DFT results

crystal  symmetry  system  theory  remark  result
β-phase Si$_{3}$N$_{4}$(0001) with surface group densities of 6.0 nm⁻² (NH$_{2}$) and 6.0 nm⁻² (NH)  -  reaction N-HfCl3* + NH3 → N-HfCl2(NH2)* + HCl (co-reactant's ligand exchange; following N-H* + HfCl4 → N-HfCl3* + HCl; the grafted Hf is bonded to one N and three NH2 of the surface), 1.50 nm² cell  transition-state theory on ωB97M-V//r2SCAN+rVV10  r2SCAN+rVV10 missed its lab check on barriers; the products lie above the transition state  log10 of the rate constant of crossing the barrier in s⁻¹ (from the adsorbed state, 300 °C) -0.5; log10 of the rate constant of crossing the barrier in s⁻¹ (from the adsorbed state, 400 °C) 1.2
gaseous RhCp  -  name: (cyclopentadienyl)rhodium  B2GP-PLYP-D3(BJ)//ωB97X-D3(BJ)  not checked against measurements; spin-contaminated  vertical ionization energy 6.77 eV
AlN  P63mc  Tl on Al's site at the inversion domain boundary of the type IDB* on (10-10), charge 0  HSE06 on r2SCAN geometries  not checked against measurements  segregation energy (on the site nearest the fault plane, negative if bound) 0.100 eV; segregation energy (on the lowest site near the fault, negative if bound) -0.009 eV
H_i defect in amorphous Ga-Zn oxide, cation ratio Ga:Zn = 1:5  -  150-atom sample no. 7, Fermi level at the conduction band minimum, against ½H2  HSE06 hybrid DFT  a learned potential made the glass; the activation energy is too high, to judge by measurements  lowest formation energy plus long-range migration barrier (charge +1) 0.42 eV
GeSi$_{3}$  P$\bar{4}$m2  In on the Si site ($\mathrm{In_{Si}}$), an ordered alloy, on the 2g site with 2 Si + 2 Ge neighbours at a mean 2.38 Å  r2SCAN meta-GGA  -  unpaired electrons (charge 0) 1; unpaired electrons (charge -1) 0.0; local moment on the In atom (charge 0, in its PAW sphere) 0.06 μB
elementary step PH$_{3}$* + * → PH$_{2}$* + H* on NiSi$_{2}$(111) with Si termination  -  -  rev-vdW-DF2  this method missed its lab check  activation barrier from the adsorbed reactant 0.31 eV; energy of the transition state relative to the gas-phase reactant -0.07 eV
aqueous cleavage of the Sn-O bond of Sn(OH)3-OGa(OH)2(H2O) (a cluster model of an oxide of In, Ga, Zn or Sn, such as IGZO or ITO) by water  -  3 further explicit waters, in pure water, hydrolysis  B3LYP-D4/C-PCM  this method missed its lab check; the metal has fewer neighbors than in many solids, so may react far more easily than its film; the metal may hold too few waters; ωB97M-V's barriers on metals are below measured ones; forms with a further bridge, which can be much lower, were left out  Gibbs energy rise at 25 °C (between the two points that set ωB97M-V's barrier) 38.3 kJ/mol
gaseous InCl(OH)⁻  -  singlet, anion of: chloro(hydroxo)indium  ωB97X-D3(BJ)  -  zero-point energy 0.360 eV
diamond-cubic Ge  Fd-3m  C on Ge's site next to interstitial H, at the measured lattice, charge -1, C3v symmetry, local vibrational mode: the 3rd highest of 4, 2-fold degenerate  r2SCAN meta-GGA  -  harmonic wavenumber 573 cm-1; harmonic wavenumber (64-site cell, one k-point) 587 cm-1; harmonic wavenumber (D in place of the defect's H) 559 cm-1; harmonic wavenumber (¹³C in place of ¹²C at the defect's C) 553 cm-1
amorphous In-Zn-O with In:Zn = 1:2  -  O atom (bonded to 2 In and 2 Zn; 3.03 Å from the defect) at an O vacancy (charge 0; the missing O was bonded to 3 In and 1 Zn; nearest metals In at 1.2 Å, Zn at 2.1 Å, In at 2.3 Å, In at 3.1 Å and In at 3.2 Å)  LAK on r2SCAN geometries  such values missed their lab check; a learned potential made the glass; the structure isn't a minimum in HSE06  quadrupole coupling C_Q of ¹⁷O 2.86 MHz
Si$_{0.5}$Ge$_{0.5}$(100) (2×1) reconstruction with one F on each atom of the dimers  -  etch step (*Ge)(*Si)SiF2 + H(g) → (*Si)SiHF2 + *Ge• (H• breaking the Si-Ge back bond, from the Si side; once the site has reacted with 1 F2), at a site where one Si atom starts bonded to F at 1.59, F at 1.59, Si at 2.34, Ge at 2.38 Å, 1.22 nm² cell  rev-vdW-DF2//r2SCAN+rVV10  not checked against measurements; its electronic state is in doubt; one random arrangement of the alloy  reaction energy (from the separated reactants to the product) -1.57 eV
isolated neutral Ne–I atom pair  -  lowest electronic state found, relative to the separate atoms  scalar-relativistic LDA  not checked against measurements  interaction energy (3 Å apart) -0.042 eV
Ti-doped m-ZrO$_{2}$ (P21/c), 6.25 cat% Ti  -  clamped to the polar phase's (001) plane at -1% biaxial strain, in its own lowest orientation, one quasi-random Zr30Ti2O64 cell  r2SCAN+rVV10  -  density 5.874 g/cm³; effective polar phonon frequency 351 cm-1
the reaction BCl3* → BCl2* + Cl* on Co(0001)  -  -  rev-vdW-DF2  -  Cl-B distance in the transition state (breaking bond) 2.10 Å; magnitude of the transition state's imaginary frequency (rigid slab) 128 cm-1; net Bader charge on the adsorbate in the transition state -0.68 e; zero-point correction to the forward barrier -0.02 eV
splitting of Ru(CH$_{2}$CHCH$_{2}$)$_{2}$* into co-products Ru(CH$_{2}$CHCH$_{2}$)* and CH$_{2}$CHCH$_{2}$* on the (0001) face of ruthenium  -  -  optB88-vdW//rev-vdW-DF2  the same calculation in rev-vdW-DF2 missed its lab check; the barrier may be far too high, as the path may not begin at the reactant's lowest pose  activation barrier from the adsorbed reactant 0.54 eV
reaction TeH(SH)(g) + e⁻ → Te(SH)⁺(g) + H(g) + 2e⁻  -  -  ωB97M-V//ωB97X-D3(BJ)  not checked against measurements; a ground state's spin is unsure  thermochemical threshold energy at 0 K 11.10 eV